First-principles data

Compound; Space group; Method; Bulk modulus B [GPa]
rhombohedral Ba3SeF3; R-3; r2SCAN+rVV10; 41
CaCoAs; P4/nmm; DFT (r2SCAN); 66
Ca2AlSn; P21/m; DFT (r2SCAN); 41
orthorhombic La2Cu2Sn; Cmmm; DFT (r2SCAN); 64
monoclinic KBiP2S6; P21; DFT (r2SCAN); 16
monoclinic MgZn2TeO6; C2/c; DFT (r2SCAN); 147
rhombohedral Co3AuSi6; R-3m; DFT (r2SCAN); 167
stibivanite (VSb2O5); C2/c; r2SCAN+U; 28